hybrid DFT (HSE06) gives HfWS2Se2 (space group C2/m) (on the lattice of HfTiS2Se2) a near-Fermi-level density of states (DOS, window half-width ≈ 0.2 eV) of 0.542 states/eV per atom.

DFT (r2SCAN) gives AgCd (space group P4/nmm) (at the lattice parameters of AuAg) a basal-plane resistivity due to electron-phonon scattering at 300 K of 3.100 uOhm cm, a phonon-limited resistivity along the c axis at 300 K of 3.313 uOhm cm, an electron-phonon coupling strength λ of 0.237 and an electronic mean free path ℓ at 300 K of 29.51 nm. Experiment gives unstrained AgCd (Pm-3m) a resistivity of 6.6 μΩ cm (298 K).

PET-OMAD-S (machine-learned potential) gives GaB3N3As (space group P3m1) a Hill shear modulus of 100.9 GPa, a Hill-averaged Young's modulus of 261.9 GPa, an elastic stiffness coefficient c11 of 307.2 GPa, an elastic stiffness coefficient c12 of 177.6 GPa, an elastic stiffness coefficient c13 of 112.3 GPa and an elastic stiffness coefficient c33 of 556.1 GPa.

r2SCAN+D3(BJ) gives Sb4S5 (space group P21) a volume of 29.3 Å^3/atom.

hybrid DFT (HSE06) gives SrBa2As2 (space group P-3m1) (under biaxial strain of +0.75% in the (0001) plane) a calculated lowest direct bandgap of 1.110 eV, a strain energy per atom of 0.728 meV per atom and an average in-plane stress (tensile positive) of 0.431 GPa.

hybrid DFT (HSE06) predicts that InRhPtHf (space group F-43m) (remark: without LO-TO splitting) has an ω_max(Γ) of 161 cm^-1.

HISS predicts that PdHf (space group P4/nmm) (remark: doubtful) has a mean carrier speed at the Fermi energy of 3.333 10⁵ m/s.

hybrid DFT (HSE06) predicts that Cd4Zn2SeTe5 (space group P3m1) (under biaxial strain of +1.5% in the (0001) plane) (remark: without LO-TO splitting) has an ω_max(Γ) of 214 cm^-1.